Formula, Symmetry, Method, DOS(EF) [per eV per atom]
Hf3Co5B2, "P4/mbm, No. 127", r2SCAN meta-GGA, 0.28
V4FeIr5, P4/mmm, r2SCAN meta-GGA, 0.76
V3SnN, Cmcm, r2SCAN meta-GGA, 0.48
Sc5RhAg4, "P4/mmm, No. 123", r2SCAN meta-GGA, 0.68
KPuIrO6, "Imma, No. 74", r2SCAN+U, 0.17
NdRhGe, Pnma, r2SCAN meta-GGA, 0.57
ScCoIrB2, I-4m2, r2SCAN meta-GGA, 0.37
SrCa2ZnN, "P4/mmm, No. 123", r2SCAN+rVV10, 0.071